DFT results

amorphous phase of InGaZnO$_{4}$, reaction In-O + HCl → In-Cl + H-O of one molecule with one In-O bond, at one 2.09 Å bond picked as typical, with the attacked In bonded to 5 O, and the leaving O to 1 Ga, 1 Zn and 1 In at angles of 102° and 137° to the bond, in the product / r²SCAN+rVV10 (remark: a learned potential made the glass; other bonds change too; the molecule falls apart with no barrier; the attacked bond doesn't fully break) / Bader charge on the attacked In atom 1.89 e / Bader charge on the leaving O atom -1.32 e / Bader charge of the chlorine from the molecule -0.66 e / partial charge (Bader) on the transferred H 0.64 e